## Cu3 S8 Ti3 (R-3m, No. 166), neutral missing copper atom (4-fold site), 28-atom simulation cell
PBEsol+DMFT results
largest lasting moment of a d shell in the paramagnet: 0.076 μB
largest instantaneous moment of a d shell: 1.447 μB

## C1 Cu1 Nb2 S2 (P3m1, No. 156), neutral interstitial sulfur, 24-atom simulation cell
PBEsol+DMFT results
largest lasting moment of a d shell in the paramagnet: 0.090 μB
largest instantaneous moment of a d shell: 1.675 μB

## Al3 Pt1 Ti2 (Cmmm, No. 65)
PBEsol+DMFT results
largest lasting moment of a d shell in the paramagnet: 0.266 μB
largest instantaneous moment of a d shell: 1.647 μB
mass enhancement of the quasiparticles: 1.245

## gamma′-Ni3Al (Pm-3m)
PBEsol+DMFT results
largest lasting moment of a d shell in the paramagnet: 0.148 μB
largest instantaneous moment of a d shell: 0.999 μB

## Hf1 Mn2 Pt9 (P4/mmm, No. 123), platinum-site silver (site 4 of 4), Ag doping level: 11.1%
PBEsol+DMFT results
largest lasting moment of a d shell in the paramagnet: 4.056 μB
largest instantaneous moment of a d shell: 4.148 μB

## full-Heusler ZrNi2In
PBEsol+DMFT results
largest lasting moment of a d shell in the paramagnet: 0.113 μB
largest instantaneous moment of a d shell: 1.004 μB
mass enhancement of the quasiparticles: 1.309

## Sc2V2O7 (C2/m)
PBEsol+DMFT results
largest lasting moment of a d shell in the paramagnet: 0.819 μB
largest instantaneous moment of a d shell: 1.608 μB
mass enhancement of the quasiparticles: 2.593

## L12 MnPt3 (Pm-3m), Ir substituting for Pt, 8.33% Ir
PBEsol+DMFT results
largest lasting moment of a d shell in the paramagnet: 3.817 μB
largest instantaneous moment of a d shell: 3.945 μB

## Co1 Ir1 Sc2 (P4/mmm, No. 123)
PBEsol+DMFT results
largest lasting moment of a d shell in the paramagnet: 0.350 μB
largest instantaneous moment of a d shell: 1.462 μB

## Cl6 Cr1 Cs1 V1 (P312, No. 149), neutral missing chlorine atom, 27-atom simulation cell
PBEsol+DMFT results
largest lasting moment of a d shell in the paramagnet: 3.944 μB
largest instantaneous moment of a d shell: 3.998 μB

## Ta2CrFeRu2 (C2/m)
PBEsol+DMFT results
largest lasting moment of a d shell in the paramagnet: 0.754 μB
largest instantaneous moment of a d shell: 2.000 μB
mass enhancement of the quasiparticles: 1.429

## Ir5Co (P-62m)
PBEsol+DMFT results
remark: not the ground state
largest lasting moment of a d shell in the paramagnet: 0.493 μB
largest instantaneous moment of a d shell: 1.575 μB
mass enhancement of the quasiparticles: 1.224